A (110)-oriented surface of rock-salt zirconium mononitride (space group #225) (9.7 Å thick) was studied in optB86b-vdW, where its electronic density of states near the Fermi level (within about 0.2 eV) equals 0.415 states/eV per atom.
The (11-20) surface of Ti2PtNiAl2 (space group P-6m2) (6.5 Å film) was studied in HISS, where its electronic density of states near the Fermi level (within about 0.2 eV) equals 0.677 states/eV per atom.
A (112̄0)-oriented surface of Pt-Sn-Bi compound Pt₂SnBi (space group #187) (8.5 Å thick) was studied in optB86b-vdW (remark: doubtful), where its electronic density of states near the Fermi level (within about 0.2 eV) equals 0.523 states/eV per atom.
Within HSE06, a (101̄0)-oriented surface of vanadium chromium germanide (V₃Cr₃Ge₂) (space group #155) (7.5 Å thick) is found to have an electronic density of states near the Fermi level (within about 0.2 eV) of 0.434 states/eV per atom.
Within r2SCAN+D3(BJ), a 2D form of nickel(II) telluride (space group #160) (3L) is found to have an electronic density of states near the Fermi level (within about 0.2 eV) of 0.699 states/eV per atom.
Within optB88-vdW, a (010)-oriented surface of zirconium aluminum silicide (Zr₂AlSi₂) (space group #15) (7.8 Å thick) is found to have an electronic density of states near the Fermi level (within about 0.2 eV) of 0.532 states/eV per atom.
A (10-10) film of Ca6AuSb2 (about 14 Å thick (on the ordered crystal's own axes)) was studied in v2-sregTM, where its electronic density of states near the Fermi level (within about 0.2 eV) equals 0.343 states/eV per atom.
A 2D form of platinum selenide (PtSe₄) (space group #14) (1L) was studied in rVV10, where its electronic density of states near the Fermi level (within about 0.2 eV) equals 0.450 states/eV per atom.